Calculated properties

ZnGaAsS (R3m, no. 160) by r2SCAN meta-GGA -> lattice constant a 3.922 Å, unit-cell edge length c 19.16 Å
LaYSc6 (P-6m2, no. 187), Zr atom occupying a Sc lattice site (site 2 of 2), dopant: Zr, 16.7% by r2SCAN meta-GGA -> lattice constant a 6.843 Å, unit-cell edge length c 5.319 Å, doped-site bond distance d_avg, averaged over the 12 nearest neighbours 3.354 Å, change in cell volume per atom -1.328 %
Ti5Pt4NiGe5 (Cm) by r2SCAN meta-GGA -> lattice constant a 7.210 Å, lattice parameter b 4.163 Å, unit-cell edge length c 17.18 Å
Y5Hf3As8 (R-3m), Ge substituting for As (next to 3 Hf and 3 Y), 1 in 16 by r2SCAN meta-GGA -> lattice constant a 7.969 Å, unit-cell edge length c 19.64 Å, doped-site bond distance d_avg, averaged over the 6 nearest neighbours 2.802 Å, change in cell volume per atom 0.207 %
Pd8Ag, thin film exposing the (100) face, t_film ≈ 8 Å, surface ∥ parent {110}_cubic by DFT (PBEsol) -> lattice constant a 3.900 Å, lattice parameter b 8.250 Å, average nearest-neighbour interatomic distance 2.679 Å, out-of-plane distance between the outermost atoms 6.741 Å
NiCu4 (I4/m, no. 87) by r2SCAN meta-GGA -> lattice constant a 5.603 Å, unit-cell edge length c 3.563 Å, volumetric mass density 9.290 g/cm³, average nearest-neighbour interatomic distance 2.499 Å, separation of the closest pair of atoms 2.498 Å
Hf8Al2C3N3 (P-3m1, no. 164), As atom occupying a N lattice site (site 2 of 2), substitution level 1/9 by r2SCAN meta-GGA -> lattice constant a 3.276 Å, unit-cell edge length c 24.86 Å, doped-site bond distance d_avg, averaged over the 6 nearest neighbours 2.488 Å, change in cell volume per atom 2.542 %
D03 Fe3Ge, Au atom occupying a Fe lattice site (next to 8 Fe), substitution level 1/24 by DFT (PBEsol) -> lattice constant a 5.672 Å, doped-site bond distance d_avg, averaged over the 8 nearest neighbours 2.503 Å, change in cell volume per atom 2.114 %
Cu2HgSnS4 (Fmm2, no. 42) by r2SCAN meta-GGA -> lattice constant a 7.906 Å, lattice parameter b 7.914 Å, unit-cell edge length c 10.92 Å, volumetric mass density 5.588 g/cm³, average nearest-neighbour interatomic distance 2.358 Å, mean interatomic distance between tin and its 4 nearest neighbouring atoms 2.442 Å [measured: Cu2HgSnS4 (tetragonal, I-42m): density = 5.56 g/cm³ (directly measured, not X-ray)]
Sr2AuAsO6 (C2/m, no. 12) by HSE06 hybrid DFT -> lattice constant a 10.65 Å, lattice parameter b 5.272 Å, unit-cell edge length c 5.053 Å, volumetric mass density 6.850 g/cm³, average nearest-neighbour interatomic distance 1.982 Å, ∠(a, c) of the conventional cell 111.8 deg
Na2AuCoO4 (Amm2, no. 38) by HSE06 hybrid DFT (remark: not the ground state) -> lattice constant a 5.642 Å, lattice parameter b 3.676 Å, unit-cell edge length c 11.07 Å
B4PAs2Sb (Pmm2, no. 25), S atom occupying a P lattice site, substitution level 1/8 by r2SCAN meta-GGA -> lattice constant a 3.431 Å, lattice parameter b 3.423 Å, unit-cell edge length c 9.666 Å, doped-site bond distance d_avg, averaged over the 4 nearest neighbours 2.075 Å, change in cell volume per atom 0.109 %
Ni7Sn (Fm-3m, no. 225), Mn atom occupying a Ni lattice site (next to 12 Ni), substitution level 1/28 by DFT (PBEsol) -> lattice constant a 7.165 Å, doped-site bond distance d_avg, averaged over the 12 nearest neighbours 2.543 Å, change in cell volume per atom 0.333 %
V2CrB6 (P6/mmm), Zr substituting for V, 1 in 12 by r2SCAN meta-GGA -> lattice constant a 5.174 Å, unit-cell edge length c 3.077 Å, doped-site bond distance d_avg, averaged over the 12 nearest neighbours 2.373 Å, change in cell volume per atom 2.103 %
Ni4AgCu4Sn3 (Cm), Bi substituting for Sn (next to 2 Ag, 6 Cu and 4 Ni), 1 in 9 by r2SCAN meta-GGA -> lattice constant a 13.85 Å, lattice parameter b 3.753 Å, unit-cell edge length c 7.814 Å, doped-site bond distance d_avg, averaged over the 12 nearest neighbours 2.780 Å, change in cell volume per atom 1.229 %
Al5NP3As (Imm2, no. 44) by DFT (PBEsol) -> lattice constant a 3.764 Å, lattice parameter b 3.769 Å, unit-cell edge length c 25.83 Å, volumetric mass density 2.871 g/cm³, average nearest-neighbour interatomic distance 2.257 Å, separation of the closest pair of atoms 2.030 Å
Ti5Zn2Al (I4/mmm, no. 139), Nb atom occupying a Ti lattice site (next to 4 Al and 8 Ti), substitution level 1/20 by r2SCAN meta-GGA -> lattice constant a 4.006 Å, unit-cell edge length c 15.87 Å, doped-site bond distance d_avg, averaged over the 12 nearest neighbours 2.855 Å, change in cell volume per atom 0.185 %
Ti4TaRu (C2/m, no. 12) by r2SCAN meta-GGA -> lattice constant a 9.527 Å, lattice parameter b 4.503 Å, unit-cell edge length c 5.531 Å, volumetric mass density 8.048 g/cm³, average nearest-neighbour interatomic distance 2.627 Å, ∠(a, c) of the conventional cell 124.6 deg
RaSrHfSnO6 (F-43m, no. 216), Nb atom occupying a Hf lattice site, substitution level 1/4 by r2SCAN meta-GGA -> lattice constant a 8.276 Å, doped-site bond distance d_avg, averaged over the 6 nearest neighbours 2.059 Å, change in cell volume per atom -0.254 %
In2SiO5 (P-1, no. 2), Ga atom occupying an In lattice site (site 4 of 4), substitution level 1/8 by r2SCAN meta-GGA -> lattice constant a 6.220 Å, lattice parameter b 7.627 Å, unit-cell edge length c 8.576 Å, doped-site bond distance d_avg, averaged over the 6 nearest neighbours 2.029 Å, change in cell volume per atom -2.313 %
ZnSiO3 (Pnc2), Sb substituting for Zn, 1 in 8 by DFT (PBEsol) -> lattice constant a 5.072 Å, lattice parameter b 7.264 Å, unit-cell edge length c 4.939 Å, doped-site bond distance d_avg, averaged over the 6 nearest neighbours 2.301 Å, change in cell volume per atom 4.800 %
Al4PAsSb2 (P3m1), In substituting for Al (next to 1 As and 3 Sb), 1 in 36 by r2SCAN meta-GGA -> lattice constant a 4.151 Å, unit-cell edge length c 13.70 Å, doped-site bond distance d_avg, averaged over the 4 nearest neighbours 2.698 Å, change in cell volume per atom 0.530 %
wurtzite InN (P63mc), Li substituting for In, 1 in 18 by r2SCAN meta-GGA -> lattice constant a 3.540 Å, unit-cell edge length c 5.708 Å, doped-site bond distance d_avg, averaged over the 4 nearest neighbours 2.170 Å, change in cell volume per atom -0.682 %
CuIrGeS4 (Imma), Al substituting for Ge, 1 in 4 by r2SCAN meta-GGA -> lattice constant a 6.995 Å, lattice parameter b 7.068 Å, unit-cell edge length c 9.839 Å, doped-site bond distance d_avg, averaged over the 6 nearest neighbours 2.398 Å, change in cell volume per atom -0.135 %